With a mean-field microkinetic model on rev-vdW-DF2 (worse than guessing on published processes), we obtain for plasma-free ALD of TiSi₂ on Si/Ti-terminated C54-phase TiSi₂(131), with axes a < b < c, using Ti(N(CH₃)₂)4 followed by Si₃H₈ (doses: 10 Pa for 2 s then 100 Pa for 10 s, with 5 s purges) (remark: this model missed its lab check; the model has no sink for the precursor's carbon, so any that stays limits growth; saturation is unsure, as dense layers rebuild the surface; no growth of TiSi2, with solid C favoured; that may be false, as this functional puts deposition too far uphill) a net Si deposition per ALD cycle at 400 °C of 0.00 atoms/nm² and a net Ti deposition per ALD cycle at 400 °C of 0.00 atoms/nm².
With r2SCAN+rVV10, we obtain for the band of the Ir-H stretch of IrH bonded to 9 Ir and Si (one mode per cell) at the reacting site before the step SiH2Cl* → SiH2* + Cl* (earlier: SiH2Cl2 dissociates at its bond to Cl) on pristine Ir(111) slab (computational cell 1.0 nm² in area) (remark: not checked against measurements; one H had left the Si atom beforehand, which the equation doesn't show) an IR band intensity per simulation cell (electric field along the surface normal) of 0.7 km/mol.
Calculations on lutetium- and fluorine-doped TiO₂ anatase (1 Lu in place of titanium and 1 F in place of oxygen in 16 formula units) (lowest-energy configuration found, zero stress, space group Pm, axes of the ideal anatase cell with a ≤ b) with PBEsol on r2SCAN+rVV10 geometries (remark: not checked against measurements) yield an average titanium Born charge along a of 6.30 e, a mean Born charge of titanium in the b direction of 6.46 e, a Born effective charge along c averaged over all Ti ions of 5.60 e, an average lutetium Born charge along a of 3.70 e, a mean Born charge of lutetium in the b direction of 4.44 e and a Born effective charge along c averaged over all Lu ions of 4.13 e.
With PBEsol, we obtain for diffusion of the pair of substitutional S and a vacancy on Si sites along the coincidence interface of tetragonal MoSi2(110) with Ta-terminated WC-type TaN(0001) (4:9 supercell match, relative rotation 0.1°, with the strain (2.8% and 2.5%) applied to TaN) (remark: the same calculation in r2SCAN missed its lab check; an idealized interface) a segregation energy relative to the same defect in bulk MoSi₂ (negative = favourable) of -1.93 eV.
With r2SCAN, we obtain for a Ga vacancy near the interface of pseudomorphic Al0.25Ga0.75N on GaN(0001) (3.6 Å into the GaN from interface 1, the Ga face, (0001), of GaN against Al0.25Ga0.75N, at a site bonded to 4 N) (remark: one site in one model; a broken-symmetry spin state; the same calculation in HSE06 missed its lab check) a U_eff (q = 0) of 0.89 eV.
With r2SCAN on HSE06 geometries, we obtain for a complex of substitutional Y on the Hf site and substitutional F on the O site in HfO₂ [No. 29] (charge -1, spin 1/2, on the O site with 3 Hf at a mean 2.10 Å, about C1 symmetry, nucleus: O with 3 Hf at 2.05 to 2.17 Å and 1 Y at 2.91 Å, 2.17 Å from the atom with the most spin) (remark: this charge is never the stable one; the electron may be partly the host's own) a ¹⁷O quadrupole coupling constant of 1.62 MHz and a Voronoi atomic spin population ρ of 0.069 electrons.
With LAK on r2SCAN geometries, we obtain for an O atom (bonded to 3 Ga; 3.00 Å from the defect) at an O vacancy holding one H (charge -1; as H on metal; the missing O was bonded to 1 In and 2 Ga; nearest metals Ga at 1.8 Å, In at 2.1 Å, Ga at 2.1 Å, Ga at 3.4 Å and Ga at 3.6 Å) in In-Ga-O in the amorphous phase (In:Ga at. ratio 1:5) (remark: such values missed their lab check; a learned potential made the glass; metals trap two of the electrons, and in HSE06 such forms are almost never as stable as charge +1) a ¹⁷O C_Q of 4.30 MHz.
Calculations on Zn on Al's site near the interface of amorphous Al2O3 on amorphous InGaZn4O7 (5.1 Å into the amorphous Al2O3 from interface 2, at a site bonded to 5 O) with TASK (remark: one site in one model; a metastable level in HSE06; the same calculation in HSE06 missed its lab check) yield a Fermi level above the amorphous InGaZn₄O₇ VBM at which charge states 0 and -1 have equal formation energy of 0.08 eV.
With LAK on r2SCAN geometries, we obtain for an O atom (bonded to 2 In and 2 Ga; 3.40 Å from the defect) at interstitial H (charge +1; as a hydroxyl; nearest metals Ga at 2.5 Å, In at 2.6 Å, In at 2.8 Å, In at 3.1 Å and In at 3.3 Å) in amorphous In-Ga-Zn-O (In:Ga:Zn = 3:2:1) (remark: such values missed their lab check; a learned potential made the glass) a ¹⁷O C_Q of -2.17 MHz.
Calculations on the gas-phase ligand-exchange reaction WO₂Cl₂ + AlH(CH₃)₂ → WH(O)₂Cl + Al(CH₃)₂Cl with PW6B95-D3(BJ)//ωB97X-D3(BJ) (remark: not checked against measurements) yield a TS enthalpy at 298 K relative to separated reactants (singlet pathway, step 2 of 2) of -80.8 kJ/mol.
Calculations on the surface dissociation step TiI₂* + * → TiI* + I* on Si/Ti-terminated Ti₅Si₃(0001) with harmonic transition-state theory on RPBE//rev-vdW-DF2 (remark: the program warned about an electronic state) yield a log10 k_b (s⁻¹ per site, unit coverages) at 300 °C of 8.1.
With r2SCAN on r2SCAN+rVV10 geometries, we obtain for the reaction As-As + HF → As-F + H-As of one molecule with one As-As bond in non-crystalline As₂Se₃ (one 2.57 Å As–As bond picked for a low transition state, attacked As bonded to 2 Se and 1 As, leaving As bonded to 2 Se and 1 As at 93° and 104° to the bond) (remark: the same calculation in r2SCAN+rVV10 missed its lab check on reaction energies; a learned potential made the glass) an energy of reaction from the separated gas molecule and glass, negative when energetically favored of 0.34 eV.
With HISS, we obtain for (V_N + H) near the interface of polar-oriented GaN with overlying Si₃N₄ (a-Si₃N₄/GaN(0001) Ga-face, interface 1, 5.1 Å into the a-Si₃N₄) (remark: one site in one model; the passivant doesn't stay bonded at the defect; includes a wider rearrangement of the stack; its rebonding leaves an atom further out short of a bond; its depth differs with its charge; the same calculation in HSE06 missed its lab check) an ε(+2/+1) − E_VBM, GaN of 2.43 eV and an ε(+1/0) − E_VBM, GaN of 3.47 eV.
With rev-vdW-DF2, we obtain for HCl adsorbed on Al-terminated Al3Ta(110) precovered with 8.6 Cl per nm² (1.4 nm² cell) (remark: the surface itself rearranges; the layer has a lower arrangement that the search missed; may include a further rebuilding of the surface) a total net Bader charge summed over the adsorbate atoms of -0.03 e, an adsorption-induced work function shift Δφ of 0.20 eV and an ω_max of the adsorbate (harmonic) of 2609 cm⁻¹.
With r2SCAN, we obtain for a Ga atom (bonded to 4 O; 3.37 Å from the defect) at interstitial H (charge +1; as a hydroxyl; nearest metals Ga at 2.6 Å, Zn at 2.6 Å, In at 2.7 Å, In at 2.7 Å and In at 2.7 Å) in amorphous In-Ga-Zn oxide (In:Ga:Zn = 2:3:1) (remark: such values missed their lab check; a learned potential made the glass; the structure isn't a minimum in HSE06; includes a lasting rearrangement of the glass) a C_Q(⁷¹Ga) of -8.2 MHz and an asymmetry parameter of the nuclear quadrupole interaction of 0.88.
With B2GP-PLYP-D3(BJ)//ωB97X-D3(BJ), we obtain for the gas-phase dissociative electron attachment e⁻ + P(OH)(OiPr)2 → P(OiPr)2⁻ + OH (remark: not checked against measurements) a thermodynamic energy threshold E_thr at 0 K of 3.86 eV.
Calculations on substitutional Re on the Zn site in B4 ZnO (charge +2, spin 3/2, about Cs symmetry, nucleus: Zn with 4 O at 1.90 to 2.15 Å, 3.02 Å from the atom with the most spin) with r2SCAN on HSE06 geometries yield an eQV_zz/h (⁶⁷Zn) of 36.4 MHz and a Voronoi atomic spin population ρ of 0.011 electrons.
Calculations on interstitial H near the interface of Si3N4 on Si(111) (1.3 Å into the amorphous Si3N4 from interface 2, bonded to 1 N at charge +1, bonded to 1 N at charge -1) with TASK (remark: one site in one model; shallow levels aren't counted; its rebonding leaves an atom further out short of a bond; the H stays a proton, with its electrons on the stack's own atoms) yield an energetically favored charge state with E_F at the VBM of silicon of 1 e and a thermodynamically stable charge state for E_F at the Si CBM of -1 e.
Calculations on Al(CH₃)₃F* + RuF₄* → Al(CH₃)₂F* + Ru(CH₃)F₄* on RuAl(110) (Al/Ru termination) with rev-vdW-DF2 (remark: this method puts whole depositions too far uphill; a bond is so stretched that an adsorbate may be little more than its pieces) yield a reaction energy with each species adsorbed separately of -0.60 eV.
Calculations on H_i near HfO₂/In-terminated InAs(001) (1.3 Å into the InAs from interface 1, the upper cation-terminated (001) face of InAs against HfO2, bonded to 1 O at charge +1, bonded to 1 O at charge -1, Fermi level at the VBM of InAs, against H2 molecules) with r2SCAN (remark: one site in one model; not checked against measurements) yield an E^f (q = 0) of 1.24 eV.
With HSE06 on r2SCAN+rVV10 geometries, we obtain for wz-GaN:Ca,Hf with 16.7% Ca and 16.7% Hf as percentages of all cation sites ((0001) layer, 0% biaxial strain, one quasi-random Ga₃₂Ca₈Hf₈N₄₈ structure, lowest polarization-inversion path found with no constraint on the path, 48 formula units) a computed E_gap (at the transition state) of 2.46 eV.
With r2SCAN, we obtain for InSb:Se (F-43m, N_Se = 4.5×10²⁰ cm⁻³, 3.12% of Sb sites) (without spin-orbit coupling, r2SCAN+rVV10 cell size and shape kept as before doping, periodically spaced neutral dopants) (remark: the same calculation in HSE06 missed its lab check; the sampled k-points may miss some valleys) an optical effective mass of the conduction electrons of 0.175 m₀ and an intraband plasma frequency of 1.88 eV.
Calculations on the reaction MoO2(acac)2* → MoO2(acac)* + acac* on Mo(110) precovered with 4.6 H per nm² (1.75 nm² cell, acac: acetylacetonate) with r2SCAN+rVV10//rev-vdW-DF2 (remark: the same calculation in rev-vdW-DF2 missed its lab check on clean surfaces' barriers; an adsorbed state may be short-lived; the barrier may be too high, as the path starts above the reactants' lowest state; only an estimate, as no saddle converged; further bonds break past the saddle) yield a forward barrier E_a,fwd, referenced to the adsorbed reactant of 1.12 eV.
Calculations on a complex of substitutional Mg on the Si site and substitutional B on the Si site in 4H-SiC (4H polytype, charge +1, spin 1, on the quasi-cubic site of Si and the quasi-cubic site of Si, about C1 symmetry, nucleus: Mg with 4 C at 2.15 to 2.29 Å, part of the defect, 2.15 Å from the atom with the most spin) with HSE06 yield a Voronoi atomic spin population ρ of 0.087 electrons, a N_s↑ − N_s↓ in the atom's PAW sphere of -0.012 electrons, an atomic p spin population ρ_p (PAW sphere) of 0.032 electrons and a d-projected spin magnetization within the atom's PAW sphere of 0.013 electrons.